Computed values

Within SevenNet-0 (machine-learned potential), WNiRh (space group C2/m) (2 + 2 superlattice) is found to have an E_form of -0.20 eV/atom. La2Ni4InPb (space group Pmm2) (1 + 1 superlattice) was studied in PET-OMat-S (machine-learned potential), where its E_form equals -0.40 eV/atom.